Simulation summary

We ran BEEF-vdW on 1T-VSe2 (remark: doubtful: it relaxed to a cell whose proportions differ from the given one's by over 8%) and found that its magnetic moment is 0.26 μB/atom.
When a (0 0 1) slab of B1 USb (t_film = 9.1 Å) is calculated with PBEsol+SOC, the magnetic moment is 1.11 μB/atom.
When NbCo3 (C15, Fd-3m) is measured, the saturation moment per atom is 0.128 μB. We ran PBEsol on NbCo3 (Fmmm, #69) and found that its magnetic moment is 0.48 μB/atom.
We ran HSE06 on Cs2InCrCl6 (Fm-3m, #225) (remark: not the ground state) and found that its magnetic moment is 0.30 μB/atom.
When Fe2Pd3Pt3 (Fmmm) is calculated with PBEsol+SOC (remark: not the ground state), the magnetic moment is 1.05 μB/atom.
We ran r2SCAN on the (11-20) surface of Co5Cu (P-6m2) (7.4 Å film) and found that its magnetic moment is 1.55 μB/atom.
When a (1 1 0) slab of TiVAl2 (P4/mmm, #123) (t_film = 5.8 Å) is calculated with r2SCAN+rVV10 (remark: doubtful), the magnetic moment is 0.31 μB/atom.
When a (1 1 0) slab of Fr2Ni3S4 (Fmmm, #69) (t_film = 10.1 Å) is calculated with r2SCAN, the magnetic moment is 0.11 μB/atom.